Calculated properties

Compound & System & Functional & Remark & Ir-Cl distance in the transition state (breaking bond) [Å] & Net Bader charge on the adsorbate in the transition state [e] & Zero-point correction to the forward barrier [eV] \\
\hline
reaction IrCl3* → IrCl2* + Cl* on Si-terminated IrSi(011) (axes b < a < c) precovered with 3.8 N(CH3)2 per nm² & in-plane cell area 1.57 nm² & rev-vdW-DF2 & the saddle has no imaginary mode on a rigid slab; the layer rearranges into a higher form than its reference, and a lower one may exist; an earlier saddle may be higher & 3.38 & -1.86 & 0.00 \\